Q: What does MACE-MPA-0 (machine-learned potential) give for ZrV₂O₄ (space group #74) (remark: without LO-TO splitting)?
A: The top optical phonon is 627 cm-1.